{"compound": "FrNaPbF6", "space_group": "P312", "method": "r2SCAN shifted to the HSE06 gap+SOC", "long-wavelength index of refraction": 1.45, "high-frequency dielectric constant": 2.10, "optical constant n at 589 nm": 1.46, "birefringence Δn at long wavelengths": 0.001, "birefringence (λ = 589 nm)": 0.000, "Abbe no.": 46}
{"compound": "CaSb2", "space_group": "P2_1/m", "method": "r2SCAN+rVV10", "density of states at the Fermi level [per eV per atom]": 0.20}
{"compound": "CaLaZn4", "space_group": "Imm2", "method": "r2SCAN meta-GGA", "ε_2^inter(3 eV)": 7.2, "ε_2^inter(5 eV)": 6.3}
{"compound": "La2Y2S3", "space_group": "C2/m", "method": "r2SCAN+rVV10", "minimum yttrium–sulfur bond distance d_min [Å]": 2.72, "minimum lanthanum–sulfur bond distance d_min [Å]": 2.89}